HSE06 gives rhombohedral Mg<sub>2</sub>AsCl (space group R3m, #160) a calculated E<sub>g</sub>^dir of 0.655 eV.

r²SCAN predicts that In3AsSb2 (space group I-4m2) has a mean atomic volume of 32.9 Å^3/atom.

SevenNet-l3i5 (machine-learned potential) predicts that AlGa2N3 (space group Cm) has a mean atomic volume of 11.4 Å^3/atom.

optB86b-vdW gives trigonal NbWS<sub>3</sub>Se (space group P3m1, #156) (uniaxial strain ε = +1% along [11-20]) a calculated bandgap energy of 0.00 eV.